Computed values

Task: estimate the PBEsol result for YAuSiH (P3m1).
Answer: density 8.70 g/cm³ and states at Fermi level 0.40 per eV per atom

Task: estimate the r2SCAN+rVV10 result for rhombohedral ZnRb4Sb2 (R-3m, #166).
Answer: density 3.33 g/cm³ and cohesive energy 2.05 eV/atom

Task: estimate the r2SCAN result for rhombohedral Ni3CoP12 (R-3, #148).
Answer: density 4.30 g/cm³, energy above competing phases 10 meV/atom, cohesive energy 4.07 eV/atom and states at Fermi level 0.42 per eV per atom

Q: What does r2SCAN give for ZrO2 (Pbcn)?
A: The density is 5.48 g/cm³ and the cohesive energy is 7.49 eV/atom.
In experiments on ZrO2 (P21/c), the cohesive energy is 7.59 eV per atom (atomization enthalpy at 298 K, from measured heats, thermochemical cycle). In experiments on ZrO2 (phase not stated), the density is 6.1 g/cm³ (ceramic, approximate value).

Task: estimate the r2SCAN+rVV10 result for BaIr (P63/mmc).
Answer: density 9.20 g/cm³, cohesive energy 5.18 eV/atom and states at Fermi level 0.42 per eV per atom

Task: estimate the r2SCAN result for tetragonal PtIrBaAs2 (I-4m2, #119).
Answer: density 10.31 g/cm³, energy above competing phases 157 meV/atom, cohesive energy 4.82 eV/atom and states at Fermi level 0.67 per eV per atom

Task: estimate the r2SCAN result for Sn2SCl2 (Pnma).
Answer: density 3.97 g/cm³, energy above competing phases 22 meV/atom and cohesive energy 3.27 eV/atom

Q: What does r2SCAN give for lacroixite (NaAlPO4F)?
A: The density is 3.32 g/cm³, the energy above competing phases is -22 meV/atom and the cohesive energy is 5.48 eV/atom.
Experiment gives it a density of 3.29 g/cm³ (lacroixite, monoclinic).

Q: What does r2SCAN give for Pb2SbTe (R-3m)?
A: The density is 8.33 g/cm³, the energy above competing phases is 104 meV/atom, the cohesive energy is 2.79 eV/atom and the states at Fermi level is 0.82 per eV per atom.

Q: What does r2SCAN give for trigonal ScZn2KTe4 (P-3m1, #164)?
A: The density is 4.89 g/cm³, the energy above competing phases is 33 meV/atom and the cohesive energy is 3.11 eV/atom.

Q: What does r2SCAN give for Co3InSnS2 (R-3m)?
A: The density is 7.32 g/cm³, the energy above competing phases is 34 meV/atom and the cohesive energy is 4.01 eV/atom.

Q: What does PBEsol give for cubic PdNb6As (Pm-3, #200)?
A: The density is 9.17 g/cm³ and the states at Fermi level is 1.68 per eV per atom.